DFT results

When orthorhombic MnCoSi (Pnma) is calculated with r2SCAN meta-GGA, the imaginary part of the interband dielectric function at 3 eV is 13 and the imaginary part of the interband dielectric function at 5 eV is 8.7. When Zr6RhIn (R-3) is calculated with r2SCAN meta-GGA, the elastic shear modulus is 47.9 GPa, the Young's modulus E is 123 GPa, the Poisson's ratio is 0.29, the mass density is 7.40 g/cc, the bulk modulus −V(∂P/∂V) is 96.6 GPa and the universal anisotropic index is 0.35.